r2SCAN predicts that TmIrO4 (P2_1/c) has an energy of formation of -2.16 eV/atom.

r2SCANh gives Ag2Hf(PO4)2 (P-3) (treated as non-magnetic) an energy of formation of -2.31 eV/atom.

r2SCAN+rVV10 predicts that SrTeO4 (Pbcn) has an energy of formation of -2.02 eV/atom.

r2SCAN+rVV10 gives Mg16Hg16ZnSe16S16 (P1) (treated as non-magnetic) an energy of formation of -0.85 eV/atom.

HSE06 gives LuGaO3 (P63cm) an energy of formation of -2.83 eV/atom.

r2SCANh predicts that Ga15BN16 (Im-3m) has an energy of formation of -0.09 eV/atom.

r2SCAN predicts that NaCaIrH6 (F-43m) has an energy of formation of -0.65 eV/atom.

r2SCANh gives Cu3AsSe2S2 (C2) an energy of formation of -0.27 eV/atom.

HSE06 predicts that CdAlSbS (R3m) has an energy of formation of -0.58 eV/atom.

r2SCAN+rVV10 gives Cs8K8Pb15TcCl48 (P1) an energy of formation of -1.76 eV/atom.

r2SCAN gives ZrAl4C4 (P-3m1) an energy of formation of -0.40 eV/atom.

HSE06+D3 gives Pm2Ga2Se (R-3m) an energy of formation of -1.45 eV/atom.

r2SCAN gives NdAg6Zn6 (Immm) an energy of formation of -0.18 eV/atom.

r2SCAN predicts that CaZn2F6 (Pbcn) has an energy of formation of -3.13 eV/atom.

r2SCAN predicts that tetragonal NbRu has an energy of formation of -0.21 eV/atom.

r2SCAN gives HfS2 (Fd-3m) an energy of formation of -1.79 eV/atom.

r2SCAN predicts that NbTeSe (R3m) has an energy of formation of -0.77 eV/atom.

r2SCAN+rVV10 gives Cd32SnTe31 (P-43m) an energy of formation of -0.47 eV/atom.

r2SCAN predicts that Ca3Ga2O6 (P2_1/c) has an energy of formation of -2.68 eV/atom.

r2SCAN+rVV10 predicts that Ca2AgSbO6 (P21/m) has an energy of formation of -2.02 eV/atom.

r2SCAN predicts that Hf5Sn2 (Cmcm) has an energy of formation of -0.29 eV/atom.

HSE06 gives Ce2InO2 (I4/mmm) an energy of formation of -2.56 eV/atom.

vdW-DF-cx predicts that Ca18Ga17SbSe18S27 (P3m1) has an energy of formation of -1.31 eV/atom.

r2SCAN predicts that FeSiB (Pnnm) has an energy of formation of 0.04 eV/atom.